Computed values

| Compound | System | Functional | Remark | Binding energy of H referenced to interstitial H (6.6 Å into Si0.75Ge0.25), Fermi energy at the VBM of Si0.75Ge0.25, positive = bound [eV] | H binding energy, interstitial reference 6.6 Å into the Si0.75Ge0.25 (positive = bound), EF at the Si0.75Ge0.25 midgap [eV] | H trapping energy relative to the H interstitial 6.6 Å into Si0.75Ge0.25 (positive = bound), EF = EC of Si0.75Ge0.25 [eV] |
|---|---|---|---|---|---|---|
| S on Si's site with added H near the interface of HfO2/SiO2 on Si0.75Ge0.25(001) strained to Si | 2.5 Å into the Si0.75Ge0.25 from interface 1, the upper (001) face of Si0.75Ge0.25 against SiO2 | hybrid DFT (HSE06) | one site in one model; includes a wider rearrangement of the stack; not checked against measurements | 1.57 | 2.06 | 1.63 |